Computed values

Q: What does optB86b-vdW give for B6CrTa4V (P2/m)?
A: The density of electronic states g(E) within roughly 0.4 eV on either side of the Fermi level is 0.309 states/eV per atom.